Calculated properties

Formula	Space group	System	Theory	Result
trigonal Ba3SrNb2O9 (01-11)	P-3m1	outermost layer half a plane of BaO, subsurface Ba	r²SCAN	surface energy 0.84 J m⁻²
rhombohedral CaY2ZrO6	R3	self-localized electron	r²SCAN	energy gain of the trapped state over the delocalized state 0.60 eV; depth of the level below the bottom of the conduction band 1.62 eV; lattice distortion energy 1.02 eV